Computed values

PtP2O7 (P2_1/c, #14) / r²SCAN / bulk elastic modulus: 90 GPa
Na2HgO2 (I4/mmm, #139) / r²SCAN / bulk elastic modulus: 51 GPa
CuMoO3F2 (P2_1/m, #11) / r²SCAN / bulk elastic modulus: 77 GPa
LaIr2SnP (P4/nmm, #129) / r²SCAN / bulk elastic modulus: 151 GPa
Sr5In5Si (P-6m2, #187) / r²SCAN / bulk elastic modulus: 35 GPa
ZnPbP14 (Pnma, #62) / r²SCAN / bulk elastic modulus: 30 GPa
Cs2PtSb2 (Cmcm, #63) / r2SCAN+rVV10 / bulk elastic modulus: 19 GPa
CaAs2O6 (P6_3/mcm, #193) / r²SCAN / bulk elastic modulus: 133 GPa
SrCaAgZn (Amm2, #38) / r²SCAN / bulk elastic modulus: 31 GPa
C12H11NO3 (P-1, #2) / r2SCAN+rVV10 / bulk elastic modulus: 12 GPa
RbB3O5 (P2_12_12_1, #19) / r²SCAN / bulk elastic modulus: 28 GPa
LaMg3P3 (P6_3/mmc, #194) / r²SCAN / bulk elastic modulus: 64 GPa
TlGdTe2 (R-3m) / r2SCAN+rVV10 / bulk elastic modulus: 35 GPa
Ti4Sn2CN (P-3m1, #164) / r²SCAN / bulk elastic modulus: 143 GPa
Sc8IrZn2 (C2/m) / r²SCAN / bulk elastic modulus: 75 GPa
CaMgSnAs2 (Cmc2_1, #36) / r2SCAN+rVV10 / bulk elastic modulus: 44 GPa
C3H7NS (P2_12_12_1, #19) / r2SCAN+rVV10 / bulk elastic modulus: 11 GPa
Sc5TiN6 (C2/m, #12) / r²SCAN / bulk elastic modulus: 227 GPa
ScVAu4 (P4/mmm, #123) / r²SCAN / bulk elastic modulus: 138 GPa
Ta6RhAu (Pm-3) / r²SCAN / bulk elastic modulus: 227 GPa
Ba2PtAuN (P4/mmm, #123) / r2SCAN+rVV10 / bulk elastic modulus: 69 GPa
C8H10FeO4 (P-1) / r2SCAN+rVV10 / bulk elastic modulus: 18 GPa
BaCaPt2 (P-6m2, #187) / r²SCAN / bulk elastic modulus: 60 GPa
Ca3Si2P4 (P2_1/c, #14) / r²SCAN / bulk elastic modulus: 62 GPa
Li2UO4 (Pnma) / r²SCAN / bulk elastic modulus: 80 GPa
Au2Ga2Sb (P6_3/mmc, #194) / r²SCAN / bulk elastic modulus: 88 GPa
Sc3RuAl3Sn2 (P-62m, #189) / r²SCAN / bulk elastic modulus: 90 GPa
Hf2Pd3Pt (P4mm, #99) / r²SCAN / bulk elastic modulus: 180 GPa
mullite-type Bi2Fe2Al2O9 / r2SCAN+U / bulk elastic modulus: 108 GPa
La2BiO5 (C2, #5) / r²SCAN / bulk elastic modulus: 93 GPa
Sr2CaRh4Sb3 (P-4m2, #115) / r²SCAN / bulk elastic modulus: 92 GPa
(NH4)2Mn3(P2O7)2·2H2O (P2_1/c, #14) / r2SCAN+U+rVV10 / bulk elastic modulus: 57 GPa